First-principles data

[DFT-PBEsol] SrGeCl₆ in #225: enthalpy of formation = -1.33 eV per atom
[hybrid DFT (HSE06)] Cd₃Zn₄Se₇ in #160, +1% biaxial strain parallel to (0001): calculated Eg^dir = 1.724 eV, total energy per atom referenced to zero strain = 1.619 meV atom⁻¹, direction-averaged in-plane stress σip (positive for tension) = 1.002 GPa
[hybrid DFT (HSE06)] BaSiSe₃ in #12: calculated band gap = 3.12 eV
[DFT (r2SCAN)] CsMg₄P₂As in #123: volume = 26.0 Å³ per atom
[DFT (r2SCAN)] W₂CSi in #26: calculated density = 13.45 g/cm^3, nearest-neighbor distance averaged over all atoms = 2.044 angstrom, a-axis length = 2.950 angstrom, unit-cell edge length b = 4.578 angstrom, c = 7.455 angstrom, avg. 1NN shell distance (W site) = 2.696 angstrom
[r²SCAN+D4] dolomite-type CdMgC2O6 in R-3: static dielectric constant = 7.6
[DFT (LDA)] Sn4TiS4Se6 in P3m1: volume = 22.7 Å³ per atom
[DD-RSH-CAM] Ba2MgSeO6 in Fm-3m: calculated band gap = 4.18 eV
[PET-MAD-S 1.6 (machine-learned potential)] La₇In in #225, +3% [110] uniaxial strain (remark: doubtful: this method may have relaxed the cell to another structure than the given one; without LO-TO splitting): ω_max(Γ) = 94 cm⁻¹
[rVV10] In2Ga2S3Se in P3m1: enthalpy of formation = -0.61 eV per atom
[PET-OMat-S (machine-learned potential)] NbCu₃ in #129: single-crystal elastic constant C44 = 76.72 GPa, ν_VRH = 0.374, longitudinal wave velocity of the polycrystalline aggregate = 4.810 km/s, isotropic aggregate VS = 2.161 km/s, θD from the mean sound velocity = 304.5 K
[DFT (LDA)] CdPbTe2 in R-3m (remark: without LO-TO splitting): ω_max(Γ) = 116 cm⁻¹